{"compound": "Ti2Co3NiAl10", "space_group": "Amm2", "system": "+0.8% uniaxial strain along [010]", "method": "HSE06", "calculated band gap [eV]": 0.00}
{"compound": "C7H8N4S", "space_group": "P21", "system": "at 2 GPa", "method": "GW (G₀W₀@r2SCAN)", "calculated band gap [eV]": 4.36}
{"compound": "CmCl3", "space_group": "P63/m", "system": "shear strain of +2.4% between the [11-20] and [1-100] directions", "method": "HSE06", "calculated band gap [eV]": 5.42}
{"compound": "ordered Sr0.25Ca0.75Po", "space_group": "Pm-3m", "system": "ε_biax = +0.5% in the (110) plane", "method": "HSE06", "calculated band gap [eV]": 2.15}
{"compound": "MnS6F2", "space_group": "C2/m", "system": "ε_biax = -2.4% in the (010) plane", "method": "HSE06", "calculated band gap [eV]": 2.24}
{"compound": "Ti3Ir2NiPb2Si", "space_group": "Amm2", "system": "on the lattice of Ti3Ir2NiGa2Si", "method": "r2SCAN", "calculated band gap [eV]": 0.00}
{"compound": "Ge6SnSi3C6", "space_group": "Pm", "method": "rSCAN", "calculated band gap [eV]": 0.48}
{"compound": "Co6NiGe", "space_group": "P-6m2", "system": "ε_biax = +1.5% in the (0001) plane", "method": "HSE06", "calculated band gap [eV]": 0.00}